First-principles data

GeSi2 [Imma], at 6 GPa / DFT-r2SCAN (remark: doubtful) / electron band mass 0.32 m₀
SnGe3O8 [Cmmm, no. 65], at the lattice parameters of SnSi3O8 / DFT-PBEsol / average distance from each atom to its closest neighbor 1.833 Å / mean distance d_avg of the 6 nearest atoms from the Ge site 1.836 Å
Cu4Zn [P-6m2, no. 187], [0001]–[11-20] shear strain: +1.8% / vdW-DF-cx / computed band gap Eg 0.00 eV
WMoTe4 [P-6m2, no. 187] / PET-MAD-S 1.6+D3(BJ) (machine-learned potential) / G_VRH 20.95 GPa / VRH-averaged elastic modulus E 52.45 GPa / C11 119.2 GPa / C12 25.80 GPa / C13 9.50 GPa / C33 39.15 GPa
YSc3AlN5 [R3m, no. 160] / PET-OMat-S (machine-learned potential) / C44 122.5 GPa / Hill-averaged Poisson ratio 0.231 / polycrystalline longitudinal elastic wave velocity vl 8.803 km s⁻¹ / vt (polycrystal) 5.206 km s⁻¹ / Debye temperature from elastic wave velocities 759.9 K
Zr2Nb4C3N3 [P3m1, no. 156] / MACE-MPA-0 (machine-learned potential) / G_VRH 147.6 GPa / VRH-averaged elastic modulus E 380.0 GPa / C11 512.8 GPa / C12 193.1 GPa / C13 192.9 GPa / C33 493.3 GPa
LiMg2Mn3O8 [R3m, no. 160] / PET-OMat-S (machine-learned potential) / mean atomic volume 10.6 A^3/atom
SnGeTe2 [P4/mmm] / DFT (LDA) (remark: doubtful) / C44 22.36 GPa / Hill-averaged Poisson ratio 0.228 / polycrystalline longitudinal elastic wave velocity vl 3.950 km s⁻¹ / vt (polycrystal) 2.345 km s⁻¹ / Debye temperature from elastic wave velocities 254.3 K
CsRb2EuBi4 [Cmcm] / PBE+U / computed k-mesh bandgap (can be wider than the actual bandgap, values under 0.1 eV given as 0) 0.00 eV
In4SbP3 [P-43m, no. 215], ε_biax = +1.5% in the (001) plane / PET-OMAD-S (machine-learned potential) / mean atomic volume 27.9 A^3/atom
GaS, 2D slab / HSE06@PBE / electron affinity χ 3.50 eV
In4PAs3 [Cm] / DFT-r2SCAN / mean atomic volume 27.6 A^3/atom